Simulation summary

PBEsol ΔSCF on r2SCAN+rVV10 geometries predicts that a surface Al atom (bonded to 5 O, and to O of the adsorbate; 0.9 Å below the adsorbate-free surface's top heavy atom) beside the adsorbed product of the step OH* + MeSO3H → O3SMe* + H2O on hydroxylated (0001) surface of α-Al2O3 with a bridging OH density of 15.3 nm⁻² (coverage 0.73 per nm²) (remark: its lab check passed, but had no case like this; the product may have lower forms) has an Al 2p3/2 BE shift from the substrate signal of 0.30 eV.

PBEsol ΔSCF on r2SCAN+rVV10 geometries predicts that a surface Al atom (bonded to 6 Ru and 2 Al, and to O of the adsorbate; 0.1 Å above the adsorbate-free surface's top heavy atom) beside intact adsorbed Ti(OMe)4 on pristine RuAl(110) (coverage 1.00 per nm²) (remark: its lab check passed, but had no case like this) has an Al 2p3/2 BE shift from the substrate signal of 0.61 eV.